First-principles data

* Si (C2/m), +3.6% biaxial strain in the (010) plane: WC (remark: doubtful) electron effective mass 0.26 mₑ [experiment: unstrained Si (phase not stated): electron mass = 0.19 m_e (lowest value of the anisotropic mass)]
* monoclinic YLaCs2O4 (P2/m): revTPSS electron effective mass 0.50 mₑ
* trigonal Bi4Sb2Se3 (P-3m1): TASK electron effective mass 0.12 mₑ
* triclinic Zr2HfS5Te (P1), (001) biaxial strain, ε = -2%: rev-vdW-DF2 (remark: doubtful: the gap is so narrow that the bands may be inverted) electron effective mass 0.44 mₑ